{"compound": "rhombohedral ordered Ge₀.₆₂₅Si₀.₃₇₅", "space_group": "R3m", "system": "neutral vacant Si site (site 5 of 6), 48-atom cell", "method": "GFN1-xTB (tight binding)", "theoretical E_LUMO − E_HOMO [eV]": 0.000}
{"compound": "monoclinic CuInO₂", "space_group": "C2/m", "system": "Cd-for-Cu substitution, under +0.75% of biaxial strain in the (11-20) plane, 1 in 9", "method": "DFT-PBE", "theoretical E_LUMO − E_HOMO [eV]": 0.000}
{"compound": "2H-MoSe₂", "system": "Nb-for-Mo substitution, under +3% of biaxial strain in the (0001) plane, 25% Nb", "method": "DFT (LDA)", "theoretical E_LUMO − E_HOMO [eV]": 0.000}
{"compound": "monoclinic ordered Ge₀.₉Si₀.₁", "space_group": "Cm", "system": "Sb-for-Ge substitution (site 3 of 9), 1 in 27", "method": "DFT (LDA)", "theoretical E_LUMO − E_HOMO [eV]": 0.000}
{"compound": "2H-WTe₂", "space_group": "P6₃/mmc", "system": "neutral W-on-Te antisite defect, under +2.4% of biaxial strain in the (0001) plane, 24-atom cell", "method": "DFT-PBEsol", "theoretical E_LUMO − E_HOMO [eV]": 0.000}
{"compound": "tetragonal AgCuGa₂Se₄", "space_group": "I-4", "method": "optB86b-vdW", "theoretical E_LUMO − E_HOMO [eV]": 0.043}
{"compound": "rhombohedral ordered In₀.₇₅Ga₀.₂₅As", "space_group": "R3m", "system": "Pb-for-Ga substitution, 1 in 4", "method": "LAK", "theoretical E_LUMO − E_HOMO [eV]": 0.000}
{"compound": "rhombohedral graphite (C)", "space_group": "R-3m", "system": "under -0.75% of biaxial strain in the (0001) plane", "method": "vdW-DF", "theoretical E_LUMO − E_HOMO [eV]": 0.031}
{"compound": "monoclinic Y₃Sc₄N₇", "space_group": "C2/m", "system": "O-for-N substitution (next to 3 Sc and 3 Y), 14.3% O", "method": "DFT (LDA)", "theoretical E_LUMO − E_HOMO [eV]": 0.000}
{"compound": "hexagonal ordered W₀.₅Mo₀.₅S₂", "space_group": "P-6m2", "system": "Bi-for-Mo substitution, 1 in 4", "method": "DFT-PBE", "theoretical E_LUMO − E_HOMO [eV]": 0.000}
{"compound": "orthorhombic In₂Ga₅P₇", "space_group": "Imm2", "system": "neutral Ga-on-P antisite defect (site 1 of 4), 28-atom cell", "method": "DFT-PBEsol", "theoretical E_LUMO − E_HOMO [eV]": 0.000}
{"compound": "α-SnS", "space_group": "Pnma", "system": "Sb substituting for Sn, 1 in 16", "method": "DFT (LDA)", "theoretical E_LUMO − E_HOMO [eV]": 0.000}
{"compound": "monoclinic In₄GaAlSb₆", "space_group": "Pm", "system": "neutral vacant Sb site (next to 1 Al, 1 Ga and 2 In), 24-atom cell", "method": "DFT-PBE", "theoretical E_LUMO − E_HOMO [eV]": 0.000}
{"compound": "BiSb3Se3Te3", "space_group": "Cm", "method": "PBE+D3", "theoretical E_LUMO − E_HOMO [eV]": 0.099}
{"compound": "Si-XII", "system": "Al substitutional (site 2 of 2), 1 in 32", "method": "mBJ", "theoretical E_LUMO − E_HOMO [eV]": 0.000}
{"compound": "trigonal Sn₃GeS₄Se₄", "space_group": "P-3m1", "system": "neutral Ge interstitial, 36-atom cell", "method": "DFT (LDA)", "theoretical E_LUMO − E_HOMO [eV]": 0.000}
{"compound": "trigonal MgSn₂SSe₂", "space_group": "P-3m1", "system": "neutral Sn-on-S antisite defect, 24-atom cell", "method": "DFT-PBE", "theoretical E_LUMO − E_HOMO [eV]": 0.000}
{"compound": "gamma-HMnO₂", "system": "Zn-for-Mn substitution, 25% Zn", "method": "mBJ", "remark": "not the ground state", "theoretical E_LUMO − E_HOMO [eV]": 1.110}
{"compound": "Ge3Si5", "space_group": "R3m", "system": "As substituting for Si (site 1 of 5), 1 in 20", "method": "rev-vdW-DF2", "theoretical E_LUMO − E_HOMO [eV]": 0.000}
{"compound": "monoclinic In₃Ga₄AlAs₈", "space_group": "Pm", "system": "neutral Al-on-Ga antisite defect (site 4 of 4), 32-atom cell", "method": "TPSS", "theoretical E_LUMO − E_HOMO [eV]": 0.000}
{"compound": "Cd8Se5Te3", "space_group": "Cm", "method": "DFT-PBEsol", "theoretical E_LUMO − E_HOMO [eV]": 0.148}
{"compound": "trigonal In₄Te₂SeS", "space_group": "P3m1", "system": "under -3% of biaxial strain in the (0001) plane", "method": "DFT (LDA)", "theoretical E_LUMO − E_HOMO [eV]": 0.087}
{"compound": "stannite Cu₂HgGeS₄", "system": "Cd-for-Cu substitution, 25% Cd", "method": "WC", "theoretical E_LUMO − E_HOMO [eV]": 0.000}
{"compound": "orthorhombic CsHClF", "space_group": "Ima2", "system": "O-for-Cl substitution, 1 in 8", "method": "HSE06@PBE", "theoretical E_LUMO − E_HOMO [eV]": 3.610, "M_tot per cell [Bohr magnetons]": 1, "maximum spin magnetic moment on a single atom [Bohr magnetons]": 0.442}
{"compound": "monoclinic In₂Ga₂AlAs₅", "space_group": "Cm", "system": "Zn-for-In substitution (site 1 of 2), 1 in 6", "method": "DFT-PBEsol", "theoretical E_LUMO − E_HOMO [eV]": 0.000}
{"compound": "tetragonal Ba₂AlTaO₆", "space_group": "P4/mmm", "system": "Zn-for-Al substitution, 1 in 4", "method": "DFT-PBE", "theoretical E_LUMO − E_HOMO [eV]": 0.026}
{"compound": "tetragonal Na₃VO₄", "space_group": "I-42m", "system": "neutral interstitial H atom, under +2.4% of biaxial strain in the (001) plane, 32-atom cell", "method": "DFT-HSE06", "theoretical E_LUMO − E_HOMO [eV]": 2.654, "M_tot per cell [Bohr magnetons]": 1, "maximum spin magnetic moment on a single atom [Bohr magnetons]": 0.641}
{"compound": "rhombohedral ordered CsCl₀.₅Br₀.₅", "space_group": "R-3m", "system": "S-for-Br substitution, 1 in 7", "method": "PBE0", "theoretical E_LUMO − E_HOMO [eV]": 2.751, "M_tot per cell [Bohr magnetons]": 1, "maximum spin magnetic moment on a single atom [Bohr magnetons]": 0.510}
{"compound": "In4P2AsSb", "space_group": "Amm2", "system": "neutral In-on-Sb antisite, 32-atom cell", "method": "DFT-r2SCAN", "theoretical E_LUMO − E_HOMO [eV]": 0.000}
{"compound": "CoAl₂O₄ spinel", "method": "r2SCAN+rVV10", "theoretical E_LUMO − E_HOMO [eV]": 2.224}
{"compound": "Cd3Hg3Se5Te", "space_group": "P3m1", "method": "DFT-PBEsol", "theoretical E_LUMO − E_HOMO [eV]": 0.000}
{"compound": "Ga3AsSb2", "space_group": "I-4m2", "system": "Se substituting for As, 11.1% Se", "method": "DFT-r2SCAN", "theoretical E_LUMO − E_HOMO [eV]": 0.000}